{"compound": "a single Ta adatom on bare TiN(100)", "method": "r2SCAN+rVV10", "distance to the nearest N atom (at the easiest hop's saddle) [Å]": 1.94, "height above the clean surface's outermost atom (at the easiest hop's saddle) [Å]": 1.73, "Bader charge (at the easiest hop's saddle) [e]": 0.39, "magnitude of its Hirshfeld spin moment (at the easiest hop's saddle) [μB]": 0.31}
{"compound": "SiIOCH(CH3)2(ads) → CH3CH(CH3)O(ads) + SiI(ads) on C54-phase TiSi2(111) with Si termination", "method": "RPBE//rev-vdW-DF2", "remark": "not checked against measurements", "reaction energy (each species adsorbed separately) [eV]": 0.38}
{"compound": "RuAl", "space_group": "Pm-3m", "system": "N trapped at a vacancy of Ru", "method": "r2SCAN+rVV10 on rescaled r2SCAN geometries", "remark": "not checked against measurements", "log10 of the vacancies per host atom needed to trap half of the N (100 °C)": -5.3, "log10 of the vacancies per host atom needed to trap half of the N (400 °C)": -3.4, "log10 of the vacancies per host atom needed to trap half of the N (800 °C)": -2.4}
{"compound": "gaseous HtBu-amd⁺", "system": "doublet, cation of: N,N'-di-tert-butylacetamidine", "method": "ωB97X-D3(BJ)", "C-H bond length [Å]": 1.099, "shortest C-C bond length [Å]": 1.509, "longest C-C bond length [Å]": 1.549, "shortest C-N bond length [Å]": 1.311, "longest C-N bond length [Å]": 1.499, "N-H bond length [Å]": 1.011}
{"compound": "Rh2Si", "space_group": "Pnma", "system": "off-center substitutional O at the Rh site, Rh site, Wyckoff 4c, nearest neighbor Si, dNN = 2.47 Å", "method": "PBEsol + defect scattering theory", "remark": "not checked against measurements; another form has nearly the same energy", "residual resistivity in the dilute limit (averaged over directions) [μΩ cm per at.%]": 44.7}
{"compound": "reaction Ti(CH3)2Cp2(g) + 7/2 [AlI3]2(g) + 17/2 H2(g) → Al3Ti(s) + 2 AlCp(g) + 2 Al(CH3)I2(g) + 17 HI(g)", "method": "ωB97M-V with measured sublimation enthalpies and rev-vdW-DF2's formation energy of the solid", "remark": "this method missed its lab check", "reaction enthalpy at 298 K [eV]": 20.09}
{"compound": "isolated Sb atom on a suspended pristine 1H-WSe2 monolayer", "method": "r2SCAN+rVV10", "remark": "not checked against measurements; assumes that the spin changes freely", "barrier to pass through the sheet from where it lands [eV]": 5.52}
{"compound": "single gas-phase pair of neutral Ti atoms", "system": "lowest of the calculated electronic states", "method": "scalar-relativistic r2SCAN", "highest occupied orbital energy (0.2 Å apart) [eV]": -8.15, "highest occupied orbital energy (0.25 Å apart) [eV]": -7.13, "highest occupied orbital energy (0.3 Å apart) [eV]": -5.73, "highest occupied orbital energy (0.35 Å apart) [eV]": -4.18, "highest occupied orbital energy (0.4 Å apart) [eV]": -3.96, "highest occupied orbital energy (0.45 Å apart) [eV]": -3.92}
{"compound": "Al2Cu", "space_group": "I4/mcm", "system": "bound N–vacancy pair, with the vacancy on the Cu site,", "method": "RPBE on rescaled r2SCAN geometries", "remark": "not checked against measurements", "log10 of the vacancies per host atom needed to trap half of the N (100 °C)": -3.8, "log10 of the vacancies per host atom needed to trap half of the N (400 °C)": -2.6, "log10 of the vacancies per host atom needed to trap half of the N (800 °C)": -2.0}
{"compound": "(110)-oriented rock-salt MgO/BeO superlattice", "system": "layer thicknesses of 2 and 2 cation planes, no external stress, P1 phase, pseudocubic a ≤ b", "method": "DFT (PBEsol)", "remark": "the same calculation in PBEsol on the r2SCAN+rVV10 structure missed its lab check; the rock-salt cell is probably only metastable", "optical permittivity along a": 3.13, "optical permittivity along b": 3.12, "optical permittivity along c": 3.12}
{"compound": "gaseous Ti(SMe)3", "system": "name: tris(methanethiolato)titanium", "method": "ωB97M-V//ωB97X-D3(BJ)", "remark": "not checked against measurements", "adiabatic ionization energy [eV]": 7.13}
{"compound": "Al- and Nb-codoped o-ZrO2 (Pca2₁), Al at 12.5% and Nb at 12.5% of the cation sublattice", "system": "fully relaxed, one Zr24Al4Nb4O64 special quasirandom structure (SQS), single-domain, x_1 along the long axis and x_3 along P, with P referenced to fluorite", "method": "DFT (r2SCAN)", "remark": "not checked against measurements", "piezoelectric constant e33 [C/m²]": -2.09, "piezoelectric constant e31 [C/m²]": -3.91, "piezoelectric constant e32 [C/m²]": -2.61, "piezoelectric constant e15 [C/m²]": -0.65, "piezoelectric constant e24 [C/m²]": 0.75}
{"compound": "an adlayer of C2H5 on Al/Co-terminated CoAl(110)", "system": "0.91 nm² cell", "method": "RPBE//rev-vdW-DF2", "remark": "not checked against measurements", "mean formation energy per adsorbate (1.1 per nm², against CH4(g) and H2(g)) [eV]": 1.75, "mean formation energy per adsorbate (2.2 per nm², against CH4(g) and H2(g)) [eV]": 1.76, "mean formation energy per adsorbate (3.3 per nm², against CH4(g) and H2(g)) [eV]": 1.82, "mean formation energy per adsorbate (4.4 per nm², against CH4(g) and H2(g)) [eV]": 1.84, "mean formation energy per adsorbate (5.5 per nm², against CH4(g) and H2(g)) [eV]": 2.02, "mean formation energy per adsorbate (6.6 per nm², against CH4(g) and H2(g)) [eV]": 2.19}
{"compound": "originally adsorbate-free amorphous InGaZnO4 following an uptake of 1.7 HF per nm²", "system": "reaction HF(g) → HF(surface, split or whole), 1.16 nm² slab cell", "method": "r2SCAN+rVV10", "remark": "not checked against measurements; a rebuilt layer, which a real surface needn't reach; one patch of a glass that a learned potential made", "mean reaction energy (from zero up to this coverage) [eV]": -1.96, "mean reaction energy (from 0.9 per nm² up to this coverage) [eV]": -1.88}
{"compound": "gaseous NbI5 in the saturated vapor over solid Nb2I10", "system": "P-1 phase, molecular solid, 1 formula unit in each primitive cell", "method": "PBE0-D4//rev-vdW-DF2", "remark": "the same calculation in rev-vdW-DF2 missed its lab check on differences between like compounds; melting and decomposition are ignored; the crystal's vibrations may need more k-points", "mole fraction (at the temperature where the vapor pressure is 1 Torr)": 1}
{"compound": "In-Ga-Zn oxide (amorphous, 5:1:6 metal atomic ratio)", "system": "In atom (bonded to 5 O; 3.79 Å from the defect) at interstitial H (charge +1; as a hydroxyl; nearest metals Zn at 2.6 Å, Ga at 2.7 Å, Zn at 2.8 Å, Zn at 2.8 Å and In at 2.9 Å)", "method": "DFT (r2SCAN)", "remark": "not checked against measurements; a learned potential made the glass; without the cell's charged background, about 0.2 eV higher per unit of positive charge; with the core hole its sign may differ", "initial-state In 1s binding-energy shift (relative to its element's mean in the defect-free film) [eV]": 0.15, "initial-state In 1s binding-energy shift (relative to the same atom without the defect) [eV]": 0.00}